Calculated properties

Within r2SCAN+rVV10, a (001) slab of ThPd2GeSi (I4mm, No. 107) is found to have a surface energy of 1.6 J m-2. Within PBE, a (100) slab of BaAu2Ge2 (I4/mmm, No. 139) is found to have a surface energy of 0.6 J m-2. A (120) slab of Zr2Ga3 (Fdd2, No. 43) was studied in r2SCAN, where its surface energy equals 1.7 J m-2. Within PBE, a (11-20) slab of CuZn3Te4 (P6_3mc, No. 186) is found to have a surface energy of 0.2 J m-2. A (112) slab of ZrIr5Al2 (P4/mmm, No. 123) was studied in r2SCAN, where its surface energy equals 2.5 J m-2. A (20-3) slab of HfZr2 (C2/m, No. 12) was studied in r2SCAN, where its surface energy equals 1.9 J m-2. A (211) slab of Ra3BiN (Pm-3m, No. 221) was studied in r2SCAN+rVV10, where its surface energy equals 0.5 J m-2. The (103) surface of Ni2Si (I4/mmm) (no spin) was studied in PBE, where its surface energy equals 1.6 J m-2. A (0001) slab of CsPd3Pb5 (P6/mmm, No. 191) was studied in r2SCAN+rVV10, where its surface energy equals 0.3 J m-2. The (110) surface of CoBe (Pm-3m) (no spin) was studied in PBE, where its surface energy equals 2.8 J m-2. A (110) slab of ScAu2 (I4/mmm, No. 139) was studied in r2SCAN+rVV10, where its surface energy equals 1.5 J m-2. Within r2SCAN+rVV10, a (11-20) slab of BaAlSiH (P3m1, No. 156) is found to have a surface energy of 1.0 J m-2. A (101) slab of D022-TiGa3 was studied in r2SCAN+rVV10, where its surface energy equals 1.6 J m-2. Within r2SCAN+rVV10, a (101) slab of WOSe2 (P4/nbm, No. 125) (remark: may be polar) is found to have a surface energy of 0.7 J m-2. Within r2SCAN, a (001) slab of LiBeP (P4/nmm, No. 129) is found to have a surface energy of 0.4 J m-2. Within PBE, the (111) surface of LaCu2In (Fm-3m) is found to have a surface energy of 1.0 J m-2. Within r2SCAN+rVV10, the (001) surface of BaRu2Sb2 (I4/mmm) (another cut) is found to have a surface energy of 0.9 J m-2. Within r2SCAN+rVV10, the (001) surface of TaO(AsO4) (P4/n) is found to have a surface energy of 0.8 J m-2.